[PBE0-D3(BJ)] gaseous Zn(triaz)2, triaz: 1,3-diisopropyltriazenido: magnitude of the dipole moment = 0.00 D, highest occupied molecular orbital (HOMO) energy = -6.06 eV, theoretical HOMO-LUMO energy gap = 5.62 eV, ZPE = 1071.4 kJ mol⁻¹, S°_298 = 698 J/(mol K), harmonic vibrational frequency of the most intense IR band = 1434 cm-1
[rev-vdW-DF2] gaseous AgC10H19N2, the monomer of Ag2(C10H19N2)2 (C10H19N2 has SMILES CC(C)(C)N=C1CCC(C)(C)[N-]1), from the crystal with space group P21/c, 2 formula units per primitive cell: net dipole moment = 0.49 D
[PBE0-D3(BJ)] gaseous SiH3N(C(CH3)(NCH3))(CH3): μ_D = 3.12 D, highest occupied molecular orbital energy = -6.31 eV, theoretical HOMO–LUMO energy gap = 5.96 eV, zero-point energy = 412.2 kJ mol⁻¹, absolute entropy at 298 K and standard pressure = 409 J/(mol K)
[ωB97M-V without VV10//ωB97X-D3(BJ)] gaseous SbH2Ph, name: dihydrido(phenyl)antimony: magnitude of the dipole moment = 0.77 D
[PBE0-D3(BJ)] gaseous [Sb(OH)3]2: magnitude of the dipole moment = 3.34 D, highest occupied molecular orbital (HOMO) energy = -7.47 eV, theoretical HOMO-LUMO energy gap = 6.52 eV, ZPE = 218.9 kJ mol⁻¹, S°_298 = 481 J/(mol K), harmonic vibrational frequency of the most intense IR band = 3594 cm-1
[ωB97X-D3(BJ)] gaseous RuH2(CH2CHCH2)2: permanent electric dipole moment (μ) = 0.79 D
[PBE0-D3(BJ)] gaseous GeCl3(NEt2): magnitude of the dipole moment = 3.07 D, highest occupied molecular orbital (HOMO) energy = -7.16 eV, theoretical HOMO-LUMO energy gap = 5.68 eV, ZPE = 378.1 kJ mol⁻¹, S°_298 = 482 J/(mol K), harmonic vibrational frequency of the most intense IR band = 1214 cm-1
[scalar-relativistic r2SCAN] single gas-phase pair of neutral Ti and Tl atoms, lowest electronic state found, positive if the Tl end is positive: dipole moment at a separation of 0.7 Å = -2.98 D, dipole moment at a separation of 0.8 Å = -2.37 D, dipole moment at a separation of 0.9 Å = -3.06 D, dipole moment at a separation of 1 Å = -3.74 D, dipole moment at a separation of 1.1 Å = -4.64 D, dipole moment at a separation of 1.2 Å = -0.05 D
[scalar-relativistic r2SCAN] single gas-phase pair of neutral Cs and Ir atoms, lowest electronic state found, positive if the Ir end is positive: dipole moment at a separation of 1.5 Å = 0.09 D, dipole moment at a separation of 1.6 Å = -0.20 D, dipole moment at a separation of 1.8 Å = -1.20 D, dipole moment at a separation of 2 Å = -2.48 D, dipole moment at a separation of 2.2 Å = -5.75 D, dipole moment at a separation of 2.4 Å = -6.65 D
[ωB97X-D3(BJ)] gaseous RhH(Me-amd)(NH2)(CO)2, Me-amd: N,N'-dimethylacetamidinate (remark: a species has a lower, rearranged form): permanent electric dipole moment (μ) = 1.58 D
[PBE0-D3(BJ)] gaseous PtF4 (remark: spin-orbit coupling is treated only roughly): magnitude of the dipole moment = 0.00 D, highest occupied molecular orbital (HOMO) energy = -9.90 eV, theoretical HOMO-LUMO energy gap = 2.74 eV, ZPE = 22.8 kJ mol⁻¹, S°_298 = 330 J/(mol K), harmonic vibrational frequency of the most intense IR band = 696 cm-1
[scalar-relativistic r2SCAN] single gas-phase pair of neutral Cl and Hg atoms, lowest electronic state found, positive if the Hg end is positive: dipole moment at a separation of 2.2 Å = 2.01 D